Calculations on Li$_2$Rb$_2$OBr$_2$ (space group I4/mmm) with LDA (VWN) yield a calculated direct band gap of 1.895 eV.
Calculations on ordered CuIn$_{0.5}$Ga$_{0.5}$SeS (space group Fmm2) (uniaxial strain ∥ [010]: -0.75%) with SevenNet-0 (machine-learned potential) yield an energy difference ΔE with respect to the unstrained lattice of 0.255 meV/atom and a longitudinal stress in uniaxial tension (+) or compression (−) of -0.497 GPa.
Calculations on VTaNbC3 (space group Imm2) with PET-OMat-S (machine-learned potential) yield a frequency of the lowest Γ-point optical mode (negative values denote imaginary frequencies) of 130.1 cm⁻¹.
Calculations on hexagonal Mn3Sn (space group P63/mmc) with MACE-MPA-0 (machine-learned potential) yield an E$_{form}$ of 0.09 eV per atom.
Calculations on MgScZnGa (space group Pmmm) with SCAN+rVV10 yield an E$_{form}$ of -0.45 eV per atom.
Calculations on AlCa$_2$SbO$_6$ (space group C2/m) with DFT (r2SCAN) (remark: doubtful) yield an orientationally averaged effective hole mass (harmonic average) of 1.591 m₀.
With DFT (r2SCAN), we obtain for Mg3GeS4 (space group I-42m) (on the lattice of Mg3GeSe4) a frequency of the lowest Γ-point optical mode (negative values denote imaginary frequencies) of 107.7 cm⁻¹, a mean electronic dielectric constant ε$_∞$ of 4.726, a static refractive index n(0) averaged over directions of 2.174 and a birefringence Δn (n$_e$ − n$_o$) of -0.036.
Calculations on MgCo2In (space group Fm-3m) with PBEsol+DMFT yield a largest paramagnetic-state d-shell local moment at long times of 0.289 Bohr magnetons, a largest instantaneous d-shell magnetic moment of 1.388 Bohr magnetons and a quasi-particle mass in units of the bare band mass of 1.716.
With PBE0-1/3, we obtain for AgBa$_2$LiSb$_2$ (space group P$\bar{6}$m2) a calculated direct band gap of 2.270 eV.
Calculations on Al$_6$Os$_2$FeTi$_2$Hf (space group Imm2) with MACE-MPA-0 (machine-learned potential) yield a transverse sound velocity v$_t$ of the polycrystalline aggregate of 2.247 km/s and a θ$_D$^el of 307.6 K.
Calculations on AuSbSn (space group F$\bar{4}$3m) with hybrid DFT (HSE06) yield a V/N of 26.0 Å3/atom.
Calculations on Zr3C2 (space group P-3m1) with vdW-DF2 yield a V/N of 16.5 Å3/atom.
Calculations on RuWVTa (space group P4mm) with DFT-PBEsol yield a θ$_D$^el of 371.2 K.
Calculations on RuPtTi$_2$Si$_2$ (space group Pmn2$_1$) with DFT-PBEsol yield a V/N of 14.4 Å3/atom.
With DFT-PBEsol, we obtain for AuSbS$_2$ (space group P$\bar{1}$) a θ$_D$^el of 139.5 K.
With PET-OMAD-S (machine-learned potential), we obtain for Ba$_2$SbCl (space group R$\bar{3}$m) an E$_{form}$ of -1.61 eV per atom.